Within r²SCAN, Sc5RhAu4 (P4/mmm, no. 123) is found to have a theoretical energy band gap of 0.00 eV. TiMo3As8 (Pm, no. 6) was studied in PBEsol, where its average volume per atom equals 16.4 Å³/atom. Zr3NbAl2C2 (P-3m1, no. 164) (P-3m1 atomic arrangement with 0% mixed pairs) was studied in MACE-MPA-0 (machine-learned potential), where its configurational energy (P3m1 ordering taken as zero) equals 6.743 meV per atom. In3Ga4N6As (Cm, no. 8) was studied in PET-OMat-S (machine-learned potential), where its average volume per atom equals 14.9 Å³/atom. Within HSE06, ZnSnCl6 (R-3, no. 148) is found to have a theoretical energy band gap of 3.16 eV. Sr2TiIrO6 (C2/m, no. 12) (in the unit cell of Sr2HfIrO6) was studied in r²SCAN+D3(BJ), where its DOS near E_F (about ±0.2 eV) equals 0.468 states/eV per atom. Within r²SCAN, CdGa4Bi4Se (R3m, no. 160) (at 6 GPa) is found to have an average volume per atom of 28.3 Å³/atom. In the lab, unstrained Pd3Co (phase not stated) shows an ordered moment of 2 μB (for Co, neutron diffraction). Within LDA, Pd3Co (P63/mmc) (-0.75% biaxial strain in the (0001) plane) is found to have a DOS near E_F (about ±0.2 eV) of 1.422 states/eV per atom, a degree of spin polarisation around E_F of -70.11 % and a maximum site-projected spin moment of 2.096 μB. CdZnS2 (P3m1) was studied in PBEsol, where its theoretical energy band gap equals 1.28 eV. B6NP5 (Pmm2, no. 25) was studied in PBEsol, where its bulk modulus equals 183 GPa. Zn6STe5 (P3m1, no. 156) ((10-10) in-plane biaxial strain of +3%, no out-of-plane cell relaxation) was studied in HSE06, where its theoretical energy band gap equals 1.22 eV. Within LAK, Ge2CuS3 (P-3m1, no. 164) is found to have a DOS near E_F (about ±0.2 eV) of 0.420 states/eV per atom. Within HSE06, CoMnS3 (P21/m, no. 11) is found to have a theoretical energy band gap of 0.00 eV. AuSbTe (C2/c) was studied in HSE06, where its theoretical energy band gap equals 0.78 eV. Within rev-vdW-DF2, MoCl6 (P-31m, no. 162) is found to have an average volume per atom of 24.3 Å³/atom. Within PBEsol+DMFT, LiHfCoGe (F-43m, no. 216) is found to have a largest paramagnetic-state d-shell local moment at long times of 0.030 μB and a largest instantaneous d-shell moment m_inst of 1.370 μB.